Relaxed structures from a DFT study of Ti substituting for Si at the coincidence interface of C54 TiSi2(001) with N-terminated TiN(111)

They can include metastable forms and reference structures, such as a clean host or a free molecule. Learned potentials proposed many of the starting structures, and made any amorphous part.

A slab (N76Si80Ti97), relaxed in r2SCAN with the first 59 atoms held:
253
Lattice="11.873 4.1324 0 2.3153 12.3972 0 0 0 33.91" pbc="T T F"
Ti 6.746 12.921 12.448
Ti 1.578 0.713 12.522
Ti 6.043 2.951 12.542
Ti 7.681 5.336 12.515
Ti 4.798 5.538 12.549
Ti 12.162 7.48 12.549
Ti 9.275 7.725 12.517
Ti 6.421 7.929 12.505
Ti 3.5 8.15 12.505
Ti 7.993 10.312 12.549
Ti 5.175 10.5 12.481
Ti 3.167 3.127 12.57
Ti 10.599 5.1 12.567
Ti 1.856 5.755 12.616
Ti 10.864 10.109 12.579
Ti 2.295 10.737 12.608
Ti 12.488 12.507 12.615
Ti 9.603 12.75 12.583
Ti 11.27 15.127 12.567
N 4.554 2.164 13.589
N 1.678 2.338 13.645
N 10.671 6.753 13.614
N 7.794 7.007 13.595
N 2.052 7.411 13.627
N 6.182 4.607 13.705
N 6.521 9.55 13.667
N 10.901 11.841 13.749
N 5.36 12.186 13.702
N 9.073 4.479 13.825
N 9.327 9.389 13.814
N 3.772 9.729 13.78
N 8.017 12.063 13.768
N 2.46 12.357 13.805
N 9.78 14.42 13.758
N 12.162 9.112 13.855
N 12.675 14.261 13.866
N 3.288 4.793 14.218
N 4.884 7.175 14.187
Si 6.691 12.444 15.05
Si 4.202 8.616 15.145
Ti 4.228 11.303 15.128
Ti 9.151 11.1 15.164
Ti 4.386 2.995 15.349
Si 9.044 5.598 15.298
Si 4.327 5.831 15.348
Ti 6.818 7.095 15.321
Ti 11.35 15.359 15.311
Si 1.913 1.937 15.376
Si 6.701 4.378 15.406
Ti 11.506 7.205 15.37
Si 9.211 8.439 15.38
Si 6.61 9.917 15.395
Si 11.436 12.152 15.444
Si 13.279 13.705 15.445
Si 9.079 14.273 15.39
Si 11.72 4.642 15.452
Ti 1.909 7.104 15.523
Si 11.635 9.757 15.483
Si 2.072 4.324 15.581
N 0.057 0.026 6.519
N 4.558 2.206 6.512
N 1.672 2.425 6.519
N 9.057 4.37 6.523
N 6.173 4.591 6.523
N 3.288 4.813 6.53
N 10.67 6.77 6.522
N 7.788 6.981 6.512
N 4.9 7.196 6.518
N 2.019 7.417 6.542
N 12.283 9.168 6.538
N 9.409 9.379 6.518
N 6.522 9.592 6.503
N 3.632 9.807 6.517
N 11.026 11.769 6.539
N 8.146 11.99 6.509
N 5.254 12.208 6.5
N 12.634 14.158 6.536
N 9.763 14.379 6.526
Ti 3.053 1.476 7.331
Ti 12.047 5.822 7.35
Ti 9.166 6.039 7.343
Ti 6.284 6.261 7.342
Ti 7.902 8.651 7.332
Ti 5.017 8.867 7.332
Ti 9.516 11.044 7.348
Ti 6.636 11.263 7.317
Ti 3.754 11.476 7.332
Ti 8.251 13.658 7.337
Ti 7.55 3.651 7.351
Ti 4.666 3.869 7.351
Ti 1.787 4.086 7.361
Ti 3.4 6.478 7.363
Ti 10.783 8.431 7.354
Ti 2.137 9.083 7.37
Ti 12.395 10.827 7.383
Ti 11.133 13.433 7.368
Ti 12.748 15.825 7.355
N 1.559 0.751 8.874
N 6.064 2.924 8.876
N 3.172 3.152 8.881
N 10.56 5.099 8.886
N 7.687 5.312 8.88
N 4.786 5.532 8.894
N 1.904 5.752 8.906
N 12.167 7.501 8.886
N 9.288 7.712 8.881
N 6.401 7.917 8.867
N 3.519 8.138 8.885
N 10.9 10.106 8.91
N 8.028 10.32 8.868
N 5.136 10.54 8.858
N 2.256 10.748 8.889
N 12.513 12.495 8.912
N 9.646 12.714 8.891
N 6.759 12.938 8.865
N 11.266 15.103 8.9
Ti 4.561 2.233 10.019
Ti 1.671 2.424 10.042
Ti 9.066 4.371 10.035
Ti 10.677 6.762 10.038
Ti 7.778 6.968 10.023
Ti 4.897 7.191 10.023
Ti 9.405 9.376 10.03
Ti 6.518 9.589 10.017
Ti 3.638 9.8 10.035
Ti 8.146 11.988 10.008
Ti 5.249 12.2 9.985
Ti 9.764 14.391 10.037
Ti 6.174 4.596 10.071
Ti 3.294 4.815 10.069
Ti 2.022 7.401 10.095
Ti 12.289 9.164 10.065
Ti 11.026 11.773 10.091
Ti 2.378 12.409 10.06
Ti 12.651 14.153 10.068
N 6.644 11.252 11.228
N 3.058 1.486 11.259
N 7.57 3.651 11.299
N 4.665 3.881 11.309
N 1.793 4.089 11.32
N 12.067 5.813 11.29
N 9.186 6.041 11.294
N 6.273 6.252 11.291
N 3.397 6.466 11.327
N 10.784 8.451 11.298
N 7.893 8.652 11.267
N 5.026 8.847 11.256
N 2.135 9.08 11.327
N 9.499 11.059 11.322
N 3.772 11.46 11.295
N 11.13 13.45 11.332
N 8.259 13.67 11.263
N 12.772 15.82 11.328
N 12.388 10.828 11.353
Ti 3.096 9.14 17.363
Ti 7.894 9.165 17.438
Si 3.082 11.888 17.435
Si 7.856 11.9 17.423
Ti 5.541 13.334 17.418
Ti 10.285 5.042 17.452
Ti 5.526 5.067 17.506
Si 3.227 6.406 17.538
Si 7.987 6.445 17.54
Si 5.501 7.804 17.46
Si 10.279 10.526 17.539
Si 5.527 10.686 17.469
Ti 10.239 13.29 17.46
Si 12.644 14.772 17.509
Si 0.866 2.342 17.616
Si 5.579 2.328 17.588
Si 3.184 3.636 17.593
Si 7.852 3.638 17.553
Si 10.263 7.751 17.576
Ti 12.713 9.162 17.662
Si 12.573 11.827 17.69
Ti 5.53 9.19 19.548
Si 3.153 10.573 19.496
Si 10.192 3.683 19.625
Si 10.349 6.418 19.648
Si 3.163 7.783 19.617
Si 7.902 7.771 19.601
Si 7.899 10.597 19.606
Ti 0.837 0.859 19.653
Si 5.473 3.628 19.707
Ti 3.192 5.043 19.669
Ti 7.891 5.058 19.699
Si 5.538 6.512 19.662
Ti 10.299 9.175 19.689
Si 5.451 11.916 19.673
Si 10.222 11.899 19.664
Ti 7.868 13.282 19.655
Ti 12.61 13.338 19.655
Si 10.232 14.714 19.679
Si 3.216 2.281 19.756
Si 0.839 3.578 19.764
Si 12.761 10.573 19.775
Si 4.245 9.987 21.563
Si 11.456 5.538 21.717
Si 6.808 8.51 21.666
Si 2.086 8.624 21.654
Si 11.583 8.605 21.746
Ti 13.774 15.331 21.673
Si 9.118 4.428 21.844
Si 6.637 5.824 21.808
Ti 9.118 7.15 21.777
Si 9.065 9.883 21.807
Ti 11.504 11.248 21.849
Si 9.04 12.597 21.824
Si 6.567 13.713 21.797
Si 11.409 14.042 21.801
Ti 6.71 3.037 21.907
Si 4.372 4.549 21.875
Si 2.037 5.456 21.872
Ti 6.662 11.149 21.891
Ti 1.959 2.866 22.046
Ti 4.305 7.173 21.962
Si 4.274 12.508 21.988
Si 4.478 2.867 23.53
Si 5.19 9.248 23.527
Si 11.184 7.065 23.569
Si 1.908 7.183 23.566
Si 11.517 4.07 23.878
Si 6.856 4.75 23.896
Si 9.034 5.791 23.941
Si 9.166 8.676 23.898
Si 11.752 9.807 23.944
Si 2.142 9.926 23.881
Si 11.587 12.765 23.875
Si 9.274 13.799 23.901
Ti 6.847 7.383 23.995
Ti 9.43 11.243 23.996
Ti 11.394 15.446 24.017
Ti 5.825 12.799 24.209
Ti 2.922 4.839 24.265
Si 7.086 10.342 24.623
Si 1.297 2.766 24.926
Ti 3.635 8.14 25.167
Si 5.153 5.74 25.405
Ti 6.109 3.111 25.538
Si 4.517 10.592 25.486
Si 3.561 12.774 25.659
Ti 10.665 5.377 25.839
Si 7.973 12.875 25.8
Ti 10.891 8.495 25.865
Si 13.063 12.515 25.978
Ti 7.726 5.66 26.128
Si 8.242 8.258 26.071
Ti 10.619 13.385 26.071
Ti 13.572 15.025 26.196
Si 11.194 10.906 26.279
Si 8.83 3.423 26.617
Si 8.838 10.711 26.595
Si 9.551 6.963 27.46

A slab (N76Si79Ti98), relaxed in r2SCAN with the first 59 atoms held:
253
Lattice="11.873 4.1324 0 2.3153 12.3972 0 0 0 33.91" pbc="T T F"
Ti 6.746 12.921 12.448
Ti 1.578 0.713 12.522
Ti 6.043 2.951 12.542
Ti 7.681 5.336 12.515
Ti 4.798 5.538 12.549
Ti 12.162 7.48 12.549
Ti 9.275 7.725 12.517
Ti 6.421 7.929 12.505
Ti 3.5 8.15 12.505
Ti 7.993 10.312 12.549
Ti 5.175 10.5 12.481
Ti 3.167 3.127 12.57
Ti 10.599 5.1 12.567
Ti 1.856 5.755 12.616
Ti 10.864 10.109 12.579
Ti 2.295 10.737 12.608
Ti 12.488 12.507 12.615
Ti 9.603 12.75 12.583
Ti 11.27 15.127 12.567
N 4.554 2.164 13.589
N 1.678 2.338 13.645
N 10.671 6.753 13.614
N 7.794 7.007 13.595
N 2.052 7.411 13.627
N 6.182 4.607 13.705
N 6.521 9.55 13.667
N 10.901 11.841 13.749
N 5.36 12.186 13.702
N 9.073 4.479 13.825
N 9.327 9.389 13.814
N 3.772 9.729 13.78
N 8.017 12.063 13.768
N 2.46 12.357 13.805
N 9.78 14.42 13.758
N 12.162 9.112 13.855
N 12.675 14.261 13.866
N 3.288 4.793 14.218
N 4.884 7.175 14.187
Si 6.691 12.444 15.05
Si 4.202 8.616 15.145
Ti 4.228 11.303 15.128
Ti 9.151 11.1 15.164
Ti 4.386 2.995 15.349
Si 9.044 5.598 15.298
Si 4.327 5.831 15.348
Ti 6.818 7.095 15.321
Ti 11.35 15.359 15.311
Si 1.913 1.937 15.376
Si 6.701 4.378 15.406
Ti 11.506 7.205 15.37
Si 9.211 8.439 15.38
Si 6.61 9.917 15.395
Si 11.436 12.152 15.444
Si 13.279 13.705 15.445
Si 9.079 14.273 15.39
Si 11.72 4.642 15.452
Ti 1.909 7.104 15.523
Si 11.635 9.757 15.483
Si 2.072 4.324 15.581
Ti 1.546 0.763 5.44
N 0.169 0.083 6.435
N 1.665 2.296 6.435
N 5.142 12.286 6.424
N 9.083 4.368 6.515
N 6.173 4.587 6.515
N 3.27 4.792 6.52
N 7.791 6.987 6.506
N 4.896 7.2 6.51
N 2.018 7.419 6.53
N 12.294 9.145 6.527
N 9.408 9.38 6.511
N 6.51 9.621 6.498
N 11.023 11.77 6.531
N 8.114 11.991 6.503
N 12.647 14.183 6.526
N 9.76 14.379 6.517
N 4.52 2.187 6.571
N 10.705 6.747 6.577
N 3.634 9.85 6.571
Ti 6.283 6.263 7.348
Ti 7.901 8.657 7.343
Ti 6.645 11.257 7.338
Ti 7.551 3.65 7.359
Ti 4.679 3.891 7.376
Ti 1.785 4.106 7.377
Ti 9.143 6.043 7.368
Ti 3.395 6.477 7.368
Ti 10.772 8.452 7.379
Ti 5.024 8.848 7.361
Ti 2.121 9.063 7.394
Ti 12.391 10.826 7.386
Ti 9.514 11.048 7.355
Ti 11.134 13.434 7.371
Ti 8.273 13.658 7.367
Ti 12.73 15.82 7.375
Ti 3.141 1.525 7.583
Ti 11.965 5.882 7.599
Ti 3.74 11.378 7.575
N 6.39 7.923 8.841
N 8.007 10.334 8.826
N 5.137 10.553 8.835
N 6.747 12.932 8.843
N 1.558 0.751 8.919
N 6.074 2.93 8.859
N 3.16 3.146 8.853
N 10.568 5.089 8.859
N 7.692 5.317 8.854
N 4.787 5.524 8.866
N 1.903 5.731 8.86
N 12.177 7.496 8.856
N 9.277 7.719 8.866
N 3.515 8.126 8.868
N 10.893 10.103 8.879
N 2.256 10.761 8.861
N 12.519 12.491 8.879
N 9.643 12.721 8.862
N 11.283 15.11 8.854
Ti 9.082 4.388 10.047
Ti 7.771 6.974 10.032
Ti 4.892 7.184 10.033
Ti 9.39 9.391 10.034
Ti 6.499 9.595 10.023
Ti 8.141 12.003 10.021
Ti 9.789 14.403 10.04
Ti 4.586 2.244 10.065
Ti 1.67 2.422 10.108
Ti 6.183 4.595 10.073
Ti 3.294 4.798 10.073
Ti 10.654 6.778 10.079
Ti 2.021 7.383 10.089
Ti 12.277 9.145 10.07
Ti 3.632 9.782 10.078
Ti 11.024 11.773 10.097
Ti 5.242 12.205 10.064
Ti 2.387 12.408 10.12
Ti 12.662 14.149 10.075
N 6.65 11.248 11.237
N 3.065 1.493 11.278
N 7.576 3.652 11.296
N 4.671 3.89 11.318
N 1.792 4.096 11.326
N 12.058 5.819 11.309
N 9.178 6.044 11.303
N 6.273 6.253 11.288
N 3.395 6.459 11.325
N 10.775 8.463 11.302
N 7.885 8.654 11.264
N 5.029 8.836 11.265
N 2.13 9.066 11.331
N 12.387 10.826 11.347
N 9.498 11.06 11.316
N 3.768 11.45 11.315
N 11.134 13.45 11.326
N 8.272 13.675 11.267
N 12.767 15.816 11.334
Ti 3.097 9.148 17.381
Ti 7.902 9.152 17.424
Si 3.056 11.84 17.449
Si 7.864 11.908 17.403
Ti 5.542 13.341 17.388
Ti 10.282 5.029 17.461
Ti 5.525 5.074 17.512
Si 3.232 6.417 17.532
Si 5.5 7.811 17.502
Si 10.285 10.537 17.513
Si 5.51 10.643 17.453
Ti 10.245 13.297 17.462
Si 12.651 14.769 17.527
Si 5.586 2.339 17.598
Si 0.861 2.355 17.584
Si 3.187 3.647 17.583
Si 7.851 3.64 17.572
Si 7.983 6.444 17.56
Si 10.255 7.735 17.552
Ti 12.714 9.177 17.663
Si 12.588 11.859 17.695
Si 7.971 10.558 19.536
Si 5.473 11.928 19.542
Ti 0.787 0.869 19.586
Si 10.319 6.421 19.636
Si 3.179 7.773 19.618
Si 7.871 7.782 19.628
Ti 5.536 9.218 19.626
Ti 10.319 9.162 19.63
Si 3.187 10.557 19.619
Si 3.204 2.282 19.72
Si 0.828 3.569 19.731
Si 5.449 3.633 19.726
Si 10.204 3.674 19.677
Ti 3.183 5.047 19.654
Ti 7.883 5.049 19.73
Si 5.54 6.512 19.682
Si 10.269 11.894 19.652
Ti 7.852 13.283 19.659
Ti 12.627 13.356 19.683
Si 10.237 14.714 19.706
Si 12.755 10.605 19.776
Si 2.189 8.685 21.627
Ti 6.79 11.21 21.631
Si 4.273 12.563 21.633
Si 11.344 5.499 21.662
Si 11.567 8.613 21.69
Si 9.113 9.812 21.743
Si 2.002 5.425 21.83
Si 6.616 5.818 21.839
Ti 9.08 7.073 21.784
Si 6.798 8.567 21.784
Si 4.392 9.972 21.846
Si 9.099 12.578 21.781
Si 6.496 13.743 21.825
Ti 13.799 15.365 21.823
Ti 6.647 2.989 21.935
Si 9.086 4.377 21.892
Si 4.362 4.601 21.867
Ti 11.496 11.238 21.897
Si 11.411 14.003 21.864
Ti 1.927 2.84 22.026
Ti 4.319 7.213 21.966
Si 11.132 7.09 23.429
Si 1.835 7.17 23.416
Si 4.283 2.921 23.526
Ti 5.087 11.837 23.812
Si 6.775 4.684 23.901
Si 9.094 8.534 23.888
Si 1.937 9.704 23.893
Si 7.054 9.971 23.862
Ti 9.44 11.128 23.917
Si 9.195 13.703 23.875
Si 8.973 5.719 24.038
Ti 6.748 7.297 24.013
Si 11.777 9.656 23.981
Ti 11.38 15.386 24.046
Si 4.833 9.139 24.091
Si 11.557 12.754 24.111
Ti 2.719 4.901 24.246
Si 14.107 16.226 24.332
Si 0.847 1.984 24.893
Si 4.995 5.618 25.426
Ti 3.19 7.759 25.403
Si 7.447 12.803 25.424
Ti 5.933 3.012 25.476
Si 3.527 10.413 25.674
Ti 10.911 8.071 25.794
Ti 10.322 4.97 26.104
Si 8.201 8.249 26.1
Ti 12.827 14.332 26.143
Ti 7.536 5.549 26.171
Ti 10.109 13.038 26.156
Si 10.763 10.488 26.379
Si 8.403 10.77 26.372
Si 12.607 11.918 26.469
Si 8.344 3.171 26.637
Si 9.419 6.843 27.452
